DFT results

Calculations on a Ga atom (bonded to 4 O; 3.72 Å from the defect) at interstitial H (charge +1; as a hydroxyl; nearest metals Zn at 2.5 Å, Zn at 2.5 Å, In at 2.8 Å, Zn at 3.4 Å and In at 3.5 Å) in a-InGaZnO$_{4}$ at a low density of 5.53 g/cm³ with HSE06 on r2SCAN geometries (remark: such values missed their lab check; a learned potential made the glass) yield a ⁷¹Ga QCC (C_Q) of 20.6 MHz.
Calculations on a Ga atom (bonded to 6 O; 3.98 Å from the defect) at interstitial H (charge -1; as H on metal; nearest metals Ga at 1.6 Å, Ga at 2.8 Å, Ga at 2.9 Å, Ga at 3.0 Å and Ga at 3.2 Å) in non-crystalline Ga$_{2}$O$_{3}$ with r2SCAN (remark: such values missed their lab check; a learned potential made the glass; usually not the lowest form at this charge) yield a ⁷¹Ga QCC (C_Q) of -22.7 MHz and an EFG tensor asymmetry of 0.47.